Q: What does DD-PBE0 on HSE06 geometries give for Ti on Hf's site next to a vacancy of O in HfO2 (space group Pca21) (charge +1, spin 1/2, on the O site with 4 Hf at a mean 2.18 Å, about C1 symmetry, nucleus: Hf with 7 O at 2.09 to 2.24 Å, 3.69 Å from the atom with the most spin) (remark: the electron may be partly the host's own)?
A: The net unpaired spin inside the atomic Voronoi polyhedron is 0.003 electrons.

Q: What does DFT-HSE06 give for Pt on Si's site in 3C-SiC (space group F-43m) (3C polytype, charge +1, spin 1/2, about C1 symmetry, nucleus: Si with 4 C at 1.88 to 1.90 Å, 3.15 Å from the atom with the most spin)?
A: The net unpaired spin inside the atomic Voronoi polyhedron is 0.015 electrons, the l = 0 projected spin population in the atom's PAW sphere is 0.002 electrons, the site-projected net spin of p character (PAW sphere) is 0.003 electrons and the d-projected spin magnetization within the atom's PAW sphere is 0.003 electrons.